DFT (r2SCAN) run on orthorhombic ZrTi3Si4 (Cmc2_1, orthorhombic), As(Si) (site 3 of 3), substituted fraction x = 1/16 finished: DOS within ~0.4 eV of E_F = 0.371 states/eV per atom
PET-OMat-S (machine-learned potential) run on α-cristobalite SiO2 (P4_12_12, tetragonal), (001) slab, 5.3 Å thick film finished: E_surf = 1.92 J m⁻² [expt.: SiO2 (amorphous, fused silica): mean surface energy = 0.3 J/m² (approximate, solid-vapour)]
MACE-MPA-0 (machine-learned potential) run on Bh-ordered CoPt finished: VRH shear modulus G = 93.85 GPa, modulus of elasticity (Hill average) = 248.0 GPa, stiffness matrix element C11 = 390.5 GPa, stiffness matrix element C12 = 191.3 GPa, stiffness matrix element C13 = 142.4 GPa, stiffness matrix element C33 = 357.2 GPa [expt.: CoPt (phase not stated): Young's modulus = 196.13 GPa (tempered after quenching, partly ordered)]
rev-vdW-DF2 run on trigonal HfSSe (P3m1, trigonal), V(Se)^0, (0001) biaxial strain ε = +1.5%, 27-atom cell, relative to the pure elements (remark: doubtful: it includes the strain energy of another functional's geometry) finished: E_form = 3.44 eV